| Formula | Case | Functional | Mean Pb–Cl bond distance [Å] | Average Pb–O(hydroxide) bond length [Å] | Average lead–water bond length [Å] | Number of hydrogen bonds accepted from the solute by outer-shell water molecules | Number of H-bonds accepted from outer-shell waters |
|---|---|---|---|---|---|---|---|
| [PbCl(OH)(H₂O)₂](aq) | seesaw, singlet | B3LYP-D4/C-PCM with 12 explicit outer waters | 2.769 | 2.271 | 2.641 | 5 | 5 |